Within r2SCAN+rVV10, triclinic C$_{10}$H$_{4}$N$_{2}$S$_{2}$ (P$\bar{1}$) is found to have a mean Bader charge (C) of 0.14 e, a mean Bader charge (H) of 0.14 e, a mean Bader charge (N) of -1.28 e and a mean Bader charge (S) of 0.32 e.
Within r2SCAN, tetragonal Ti$_{5}$AgAl$_{4}$ (P4/mmm) is found to have a mean Bader charge (Ti) of 0.83 e, a mean Bader charge (Ag) of -0.99 e and a mean Bader charge (Al) of -0.79 e.
orthorhombic BaAl$_{2}$Te$_{4}$ (Cccm) was studied in r2SCAN+rVV10, where its mean Bader charge (Ba) equals 1.45 e, its mean Bader charge (Al) equals 2.00 e and its mean Bader charge (Te) equals -1.36 e.
Within r2SCAN, hexagonal LuNbB$_{4}$ (P6/mmm) is found to have a mean Bader charge (Lu) of 1.48 e, a mean Bader charge (Nb) of 1.48 e and a mean Bader charge (B) of -0.74 e.